PBEsol on HSE06 geometries run on α-quartz SiO2 (P3221), C on O's site next to C on O's site, charge -1, spin 1/2, about C1 symmetry, nucleus: Si with 3 O at 1.63 to 1.66 Å and 1 C at 1.80 Å, 2.83 Å from the atom with the most spin (remark: the isotropic part lacks core polarization) finished: ²⁹Si isotropic hf coupling (Axx + Ayy + Azz)/3 = 20.5 MHz, axial component b of the ²⁹Si hyperfine tensor (A∥ = a + 2b) = -2.91 MHz
DFT-r2SCAN run on amorphous InGaZnO4 of low density (5.53 g/cm³), O atom (bonded to 2 In, 1 Ga and 1 Zn; 3.50 Å from the defect) at an O vacancy (charge 0; the missing O was bonded to 2 In and 1 Ga; nearest metals In at 1.5 Å, In at 2.0 Å, Ga at 2.9 Å, Ga at 3.2 Å and In at 3.2 Å) (remark: such values missed their lab check; a learned potential made the glass; the sign means little, as η is near 1) finished: ¹⁷O NMR quadrupolar coupling parameter C_Q = -2.92 MHz, asymmetry ηQ of the quadrupole coupling tensor = 1
DFT-r2SCAN run on o-HfO₂ (Pca2₁, polar), (101) film at -2% biaxial strain, uniform polarization reversal with oxygen crossing the cation planes, through Pbcm (remark: the same calculation in r2SCAN+rVV10 missed its lab check; real films switch at far lower fields) finished: Ec (intrinsic, max. path slope, forward) = 16.8 MV/cm, intrinsic switching field from the maximum slope of the energy path, backward = 16.8 MV/cm
DFT-r2SCAN run on β-gallium oxide, hydrogen at an interstitial site adjacent to hydrogen at an interstitial site, charge 0, Cs symmetry, local vibrational mode: the highest of 4, mainly a stretch of H-H (remark: the structure may be metastable in r2SCAN) finished: modal KE fraction on the other defect H = 0.50, fractional contribution of one of the defect's two hydrogen atoms to the kinetic energy of the mode = 0.50
r²SCAN+rVV10 run on bare C54-phase TiSi₂(001), Ru atom (in O4Ru; bonded to 4 O, and to Si and 2 Ti of the surface) of reacted RuO4 (split into O3Ru (on Si and Ti) and O (on Si and Ti)), coverage 0.64 per nm² (remark: the thin slab distorts; the surface is metastable, as it has a lower form; other products may be lower) finished: minimum Ru–O bond length = 2.01 angstrom, max. Ru-O bond distance = 2.16 angstrom, interatomic distance of the Ru-Si bond (adsorbate to substrate) = 2.36 angstrom, minimum Ru–Ti bond distance to the substrate = 2.52 angstrom, largest Ru(adsorbate)–Ti(surface) bond distance = 3.43 angstrom, height above the topmost non-hydrogen atom of the adsorbate-free surface = 1.0 angstrom
RPBE ΔSCF on r²SCAN+rVV10 geometries run on pristine cobalt (0001) substrate, Cl atom (in Cl3MoO; bonded to Mo, and to Co of the surface; one of 2 alike) of the adsorbed product of the step MoOCl4 → MoOCl3* + Cl*, coverage 1.19 per nm² (remark: its lab check passed, but had no case like this; the product may have lower forms) finished: Cl 2p3/2 BE (vs. EF, one-point calibration to experiment) = 198.53 eV
LAK + Landauer transport run on (111)/(110) interphase boundary between fcc copper and CsCl-structure NiAl, listed from the bottom up, matched at 20:9 surface cells, strained by up to 2%, each crystal's close-packed rows turned from the last one's by 14° (remark: the same calculation in r2SCAN missed its lab check on sharp joins of pure metals; an idealized interface) finished: specific resistance = 0.374 fΩ m², mean electron reflectivity seen from the lower Cu = 31.9 %, mean interface reflection probability for electrons from the upper NiAl = 24.8 %, conductance per area from the Landauer formula = 0.7601 ×10¹⁵ S/m²
r²SCAN ΔSCF on r²SCAN+rVV10 geometries run on clean, distorted cubic TaN(100) surface, surface Ta atom (bonded to 5 N, and to O and N of the adsorbate; 0.2 Å below the adsorbate-free surface's top heavy atom) beside intact adsorbed N2O, coverage 0.65 per nm² (remark: its lab check passed, but had no case like this; the thin slab distorts; the surface is metastable, as it has a lower form; the slab is probably too thin, so it may be 0.4 eV off; its calibration, in a metal, may not carry over; at best metastable, as a reacted form is lower) finished: Ta 4f7/2 BE (vs. EF, one-point calibration to experiment) = 24.69 eV